DFT results

P at the (11-23)[1-100] symmetric tilt grain boundary in hcp Ru, one solute atom per 0.83 nm² by r²SCAN (remark: only its sign was checked against measurements; the host has moments that may be an artifact) => Rice-Wang change in cleavage work per impurity atom (negative when embrittling), impurity left in place on cleavage -1.61 eV, solute-induced change in work of separation, without solute migration to a more stable surface site -0.31 J/m²
H segregated at the Σ5 (310)[001] symmetric tilt grain boundary in fcc Cu, one solute per 0.81 nm² of boundary area by r²SCAN (remark: only its sign was checked against measurements) => ΔW_sep per solute atom (Rice-Wang), solute at the most stable site of either fracture surface, negative for embrittlement -0.49 eV, change in the Griffith work of interfacial separation due to the solute (most stable site on either fracture surface) -0.10 J/m²
N at the Σ17 (530)[001] STGB in bcc Mo, one solute per 0.87 nm² of boundary area by r²SCAN (remark: only its sign was checked against measurements) => ΔW_sep per solute atom (Rice-Wang), solute at the most stable site of either fracture surface, negative for embrittlement -0.81 eV, change in the Griffith work of interfacial separation due to the solute (most stable site on either fracture surface) -0.15 J/m²
Ag at the Cu(111)/N-terminated wurtzite AlN(000-1) coincidence interface, A = 0.72 nm² per solute, coincidence lattice of 13:9 surface meshes, azimuthal rotation 13.9°, AlN strained by -2.2% and -2.2% by RPBE (remark: the same calculation in r2SCAN missed its lab check; an idealized interface, with no sites tried inside the AlN; the fracture surfaces are metastable; the conductor would break within itself first; includes a transfer of charge that parted faces wouldn't have) => Rice-Wang strengthening energy per solute atom (positive = strengthening, negative = embrittling), solute remaining on the AlN surface -0.48 eV
N at the coincidence boundary between Rh (111) and TiN (001), A = 1.00 nm² per solute, coincidence lattice of 16:11 surface meshes, azimuthal rotation 4.3°, TiN strained by 2.4% and -0.8% by r²SCAN (remark: this method missed its lab check; an idealized interface, with no sites tried inside the TiN; the host has moments that may be an artifact) => free-surface minus interface segregation energy per solute atom (Rice-Wang, negative = embrittling), with the solute on the Rh fracture surface -1.29 eV, change in work of separation per unit area (solute on the Rh fracture surface) -0.21 J/m²
C substituting for Si at the coincidence interface of tetragonal MoSi2(110) with Si-terminated 3C-SiC(111), one solute atom per 0.71 nm², matched at 4:9 surface cells, rotated by 0.1°, SiC strained by -2% and -2.3% by r²SCAN (remark: this method missed its lab check; an idealized interface, with no sites tried inside the SiC; a lower, rearranged form isn't counted; may not be fully relaxed) => Rice-Wang strengthening energy per solute atom (positive = strengthening, negative = embrittling), solute remaining on the MoSi2 surface 0.40 eV, change in interfacial work of separation ΔW_sep per area, solute on the MoSi2 side after fracture 0.09 J/m²
Cl replacing Ru at the coincidence heterointerface of RuAl(110) and the Ti-terminated (111) face of TiN, A = 1.64 nm² per solute, coincidence lattice of 13:21 surface meshes, azimuthal rotation 11.3°, TiN strained by 1.7% and -1.2% by r²SCAN (remark: this method missed its lab check; an idealized interface, with no sites tried inside the TiN; the conductor would break within itself first) => Rice-Wang strengthening energy per solute atom (positive = strengthening, negative = embrittling), solute remaining on the TiN surface -4.69 eV, change in interfacial work of separation ΔW_sep per area, solute on the TiN side after fracture -0.46 J/m²
interstitial N at the coincidence interface of Al3Sc(111) with N-terminated TiN(111), A = 0.87 nm² per solute, coincidence lattice of 1:4 surface meshes, azimuthal rotation 0°, TiN strained by -3.4% and -3.4% by RPBE (remark: the same calculation in r2SCAN missed its lab check; an idealized interface, with no sites tried inside the TiN; the conductor would break within itself first) => Rice-Wang strengthening energy per solute atom (positive = strengthening, negative = embrittling), solute remaining on the Al3Sc surface -0.55 eV
interstitial H at the metastable form of the coincidence interface of Al3Sc(111) with N-terminated wurtzite AlN(000-1), A = 1.16 nm² per solute, coincidence lattice of 4:13 surface meshes, azimuthal rotation 13.9°, AlN strained by 3.2% and 3.2% by PBEsol (remark: the same calculation in r2SCAN missed its lab check; an idealized interface, with no sites tried inside the AlN; the clean interface may be only metastable; the conductor would break within itself first; the fracture surfaces are metastable) => Rice-Wang strengthening energy per solute atom (positive = strengthening, negative = embrittling), solute remaining on the Al3Sc surface -0.39 eV
interstitial F at the Σ5 (210)[001] symmetric tilt grain boundary in L12 Al3Sc, one solute atom per 1.12 nm² by RPBE (remark: not checked against measurements) => ΔW_sep per solute atom (Rice-Wang), solute at the most stable site of either fracture surface, negative for embrittlement -1.57 eV
interstitial C at the coincidence interface of Si-terminated NiSi2(111) with Ti-terminated TiN(111), A = 0.88 nm² per solute, coincidence lattice of 7:12 surface meshes, azimuthal rotation 10.9°, TiN strained by -2.8% and -2.8% by RPBE (remark: the same calculation in r2SCAN missed its lab check; an idealized interface, with no sites tried inside the TiN; the conductor would break within itself first) => Rice-Wang strengthening energy per solute atom (positive = strengthening, negative = embrittling), solute remaining on the NiSi2 surface 0.99 eV
Si substituting for Al at the coincidence interface of Al-terminated θ-CuAl2(001) with O-terminated α-quartz SiO2(0001), A = 1.08 nm² per solute, coincidence lattice of 3:5 surface meshes, azimuthal rotation 15°, SiO2 strained by 3.5% and -0.4% by PBEsol (remark: the same calculation in r2SCAN missed its lab check; an idealized interface, with no sites tried inside the SiO2; the partner has distorted; the fracture surfaces are metastable; the conductor would break within itself first; the bare oxygen-rich face may have a lower form) => Rice-Wang strengthening energy per solute atom (positive = strengthening, negative = embrittling), solute remaining on the CuAl2 surface 0.05 eV